{"compound": "MnCo2", "space_group": "P-3m1", "system": "(0001) surface, 11.8 Å film", "method": "DFT (PBEsol)", "remark": "doubtful", "density of states within about 0.2 eV of the Fermi level [states/eV per atom]": 1.577}
{"compound": "WTi", "space_group": "Cmmm, No. 65", "system": "(100) face, 11.0 Å thick", "method": "DFT (r2SCAN)", "density of states within about 0.2 eV of the Fermi level [states/eV per atom]": 1.203}
{"compound": "TaGeSi", "space_group": "C2, No. 5", "system": "(001) face, 20.0 Å thick", "method": "DFT (PBE)", "density of states within about 0.2 eV of the Fermi level [states/eV per atom]": 0.479}
{"compound": "ZnGePAs", "space_group": "R3m, No. 160", "method": "DFT (PBEsol)", "density of states within about 0.2 eV of the Fermi level [states/eV per atom]": 0.236, "mean Fermi velocity [10⁵ m/s]": 4.323}